First-principles data

W4Ti [R-3m]; DFT (PBEsol); DOS within ~0.2 eV of EF: 0.441 states/eV per atom; G_VRH: 118.2 GPa; Hill-averaged Young's modulus: 310.3 GPa; C11: 429.9 GPa; C12: 200.9 GPa; C13: 204.9 GPa
Hf2ZrNbN4 [I-4m2]; DFT (r2SCAN); DOS within ~0.2 eV of EF: 0.371 states/eV per atom; G_VRH: 157.3 GPa; Hill-averaged Young's modulus: 398.3 GPa; C11: 612.5 GPa; C12: 119.9 GPa; C13: 118.5 GPa